Calculated properties

Within r²SCAN+rVV10//rev-vdW-DF2, the reaction SiH3CH3* → CH3* + SiH3* on Si-terminated Mo3Si(110) precovered with 7.4 CH3 per nm² (slab cell with a surface area of 1.35 nm²) (remark: the same calculation in rev-vdW-DF2 missed its lab check on clean surfaces' barriers; the layer rearranges into a higher form than its reference, and a lower one may exist; the layer has a lower arrangement that the search missed) is found to have an activation barrier from the adsorbed reactant of 0.90 eV.